| crystal | space group | method | result |
|---|---|---|---|
| LiV(HPO4)2 | P21212 | r2SCAN+U+rVV10 | mass density 3.01 g/cc; formation energy with respect to competing phases -1 meV/atom |
| TlV4O8 | Cm | DFT (HSE06) | bandgap of the HSE06 calculation used as input to G0W0 1.45 eV |